DFT results

Formula; Method; Result
film of hexagonal Ta₂GaC(0001) on cubic AlP(110); r²SCAN+rVV10; "shortest nearest-neighbour distance across the interface 2.49 Å; interface dipole potential 0.54 eV"
In(101) on CdF2(111) (fluorite structure); r²SCAN+rVV10 with HSE06 band edges; Schottky barrier to the conduction band 0.11 eV